O-precovered Ir(211) (7.3 O per nm²) with adsorbed IrF6, 1.09 nm² cell / optB88-vdW//rev-vdW-DF2 (remark: the same calculation in rev-vdW-DF2 missed its lab check on clean surfaces; the layer rearranges into a higher form than its reference, and a lower one may exist; an adsorbed state may be short-lived; it binds differently on the clean surface) / adsorption energy relative to that on the clean surface (positive = destabilized): 1.32 eV
Rh(CH2CHCHCH2)Cp adsorbed on Rh(211) precovered with 7.9 NH per nm², 1.78 nm² cell / optB88-vdW//rev-vdW-DF2 (remark: the same calculation in rev-vdW-DF2 missed its lab check on clean surfaces; it binds differently on the clean surface) / adsorption energy relative to that on the clean surface (positive = destabilized): 2.64 eV